Computed values

CsH2N (P21/m) was studied in TPSSh, where its theoretical bandgap equals 3.21 eV. Within SCAN+rVV10, Hf$_3$Te$_2$ (I4/mmm) (+4.5% strain applied along the [100] axis) is found to have a DOS within ~0.2 eV of E$_F$ of 0.453 states/eV per atom, an E$_{strain}$ of 14.21 meV per atom and a σ$_{uniaxial}$ (tensile > 0) of 4.492 GPa. Within r²SCAN, BaMgPt$_2$In (I$\bar{4}$m2) (lattice fixed to that of BaMgPt$_2$Al) is found to have a basal-plane ρ$_e$-ph at 300 K of 15.16 micro-ohm cm, a phonon resistivity ρ$_{ph}$ parallel to c at T = 300 K of 16.58 micro-ohm cm, an electron-phonon coupling strength λ of 0.327 and an electron mean free path λ (300 K) of 9.929 nm. Within PBEsol, TaTi2InB (P4/mmm) is found to have a theoretical bandgap of 0.00 eV. Within PET-MAD-S 1.6 (machine-learned potential), In2Ga2Sb3As (C2) is found to have a bulk elastic modulus of 48 GPa. Within PBEsol on HSE06 bands with spin–orbit coupling, B4 magnesium selenide (+0.75% strain applied along the [11$\bar{2}$0] axis) is found to have a 300 K electron mobility averaged over x, y and z of 291.9 cm²/(V s), an electron mobility μ$_e$ in the loading direction at T = 300 K of 303.2 cm²/(V s), an average electron mobility perpendicular to the stress at 300 K of 286.3 cm²/(V s), an orientation-averaged mobility of holes at 300 K of 19.82 cm²/(V s), a hole mobility parallel to the applied stress at 300 K of 11.43 cm²/(V s) and a mean transverse hole mobility μ$_h$ (⊥ loading axis, T = 300 K) of 24.02 cm²/(V s). TiPd$_5$P (P4/mmm) was studied in TPSS (remark: doubtful: it includes the strain energy of another functional's geometry), where its E$_f$ equals -0.57 eV atom⁻¹. Within vdW-DF-cx, InB$_4$N$_5$ (Imm2) is found to have an electron effective mass of 0.50 m0.